Simulation summary

DFT (r2SCAN) run on Na2MnSn2S6 (space group C2/m) finished: nearest neighbours (Sn–S) = 2.55 Å, nearest neighbours (Mn–S) = 2.58 Å, nearest neighbours (Na–S) = 2.87 Å